First-principles data

* Al-site Cl at the [1-10] symmetric tilt Σ3 (111) grain boundary in CsCl-type RhAl, areal solute density 1/0.61 nm⁻²: RPBE (remark: not checked against measurements) ΔE<sub>seg</sub> for the lowest-energy segregation site, bulk RhAl substitutional reference (negative = attractive) -1.18 eV
* copper substituted for aluminum at the coincidence interface of RhAl(110) and oxygen-terminated alpha-quartz SiO<sub>2</sub>(0001), solute coverage 1 atom per 1.25 nm², 10:6 coincidence cell, 0° rotation, SiO<sub>2</sub> strained 0.9% and -1.1%: DFT-PBEsol (remark: not checked against measurements; an idealized interface, with no sites tried inside the SiO2; the partner has distorted) ΔE<sub>seg</sub> for the lowest-energy segregation site, bulk RhAl substitutional reference (negative = attractive) 0.72 eV